{"formula": "beta-Li₃TaO₄", "xc": "r2SCAN", "density [g/cm³]": 5.93, "energy above competing phases [meV/atom]": -26, "cohesive energy [eV/atom]": 5.72}